First-principles data

BeNiF6 [P1]; HSE06 hybrid DFT; computed band gap Eg 3.39 eV
LaTe3 [P21/m]; rev-vdW-DF2; calculated density 6.15 g/cc; electronic density of states at the Fermi level N(EF) 0.781 per eV per atom; vs experiment: LaTe3 (orthorhombic (pseudotetragonal), Cmcm): density 6.88 g/cm³
K2PdP2 [I4_1/amd, #141]; r2SCAN+rVV10; calculated density 3.15 g/cc; decomposition energy ΔEd (compound minus competing phases) 59 meV/atom; E_coh 3.24 eV per atom; vs experiment: K2PdP2 (K2PdAs2 type, Cmcm): density 3.142 g/cm³ (X-ray)
LiYTe2 [P3m1, #156], hydrogen interstitial; the study of a defect in HSE06 (on r2SCAN+rVV10's structures); HSE06 donor ionization energy 1.10 eV; acceptor transition level of the defect above the valence band maximum (HSE06) 0.92 eV; HSE06-calculated depth ΔE of the deepest defect level from the closer of Ec and Ev 0.92 eV
IrZn(210) slab [Pm-3m, #221]; r2SCAN meta-GGA; E_surf 2.04 J/m^2
ZnIn2Te2O10 [P4_2/mnm, #136]; HSE06+D3; computed band gap Eg 2.65 eV
Si, doped with 10^18.5 cm⁻³ Ga, grown at 1200 °C; VASP (PBEsol); log10 of the hole concentration in cm⁻³ 18.42; acceptor transition level relative to the VBM 0.0362 eV; supersaturation in energy terms -0.714 eV
BaI2 [Fm-3m]; r2SCAN meta-GGA; E_form -2.08 eV per atom; vs experiment: BaI2 (Pnma): formation enthalpy -602 kJ/mol, or -2.08 eV/atom (298 K)
Rb6Ba3P4S16 [I-4c2, #120]; r2SCAN+rVV10; calculated density 3.14 g/cc; decomposition energy ΔEd (compound minus competing phases) 54 meV/atom; E_coh 3.90 eV per atom
Pt/Re/Ru(0001) at 200 °C; RPBE adsorption energies and vibrations in a desorption rate by detailed balance; thermal desorption temperature 265 K
HfN electrode on a bilayer dielectric of 2.6-nm-thick HfO2 and 0.5-nm-thick SiO2 with 2 carbon and 1 nitrogen atoms in the oxygen plane and 2 of the second-plane sites unoccupied; PBEsol interface line-up with HSE06 oxide band edges; effective work function (EWF) 4.08 eV
SnS:Li (N_Li = 10^19 cm⁻³, T_growth = 450 °C, anion share = 1); HSE (33% exact exchange) defect energies in mass action; log10 of the hole concentration in cm⁻³ 19.12; log₁₀(compensating charge density/cm⁻³) 13.52; log10 dopant solubility [cm^-3] 19.83; supersaturation in energy terms -0.240 eV
SrIr2Al2 [I4/mmm], (001) surface; r2SCAN meta-GGA; work function 2.22 eV
Nb3Ru2CuSn3 [Imm2, #44]; HSE06 hybrid DFT; computed smallest direct band-gap energy Eg,dir 0.98 eV
TmCuPb [F-43m], (110) surface; r2SCAN meta-GGA (remark: on (110), nearest to Cu); r2SCAN dissociative adsorption energy of CH4 (adjacent fragments) -1.20 eV
MnFeSb [P4/nmm, #129]; r2SCAN meta-GGA; magnetic moment 0.00 Bohr magnetons per atom
CaBrCl [P4/nmm, #129]; r2SCAN meta-GGA; computed band gap Eg 3.51 eV
MgAu2(112) slab [I4/mmm, #139]; r2SCAN meta-GGA; E_surf 0.95 J/m^2
SrAlH4I [P-1, #2]; PBEsol ΔSCF estimate, scaled to measurement; estimated lowest 4f→5d absorption energy of Ce³⁺ 2.93 eV
ZnCr2O7 [C2, #5]; r2SCAN+U; magnetic moment 0.00 Bohr magnetons per atom
Si: the Si(001) surface with 1 As, 1 Si and 2 H added, structure b66d82; r2SCAN meta-GGA; E − E_initial -2.90 eV
BN: monolayer hexagonal BN with 1 B, 1 F and 1 O added, and 2 N removed, structure d7e28b; our DFT code (PBEsol); E − E_initial -0.36 eV
IrPtSi3(301) slab [Pnma, #62]; r2SCAN meta-GGA; work function 4.69 eV
NaBaSrPt [P3m1, #156]; r2SCAN meta-GGA; E_form -0.49 eV per atom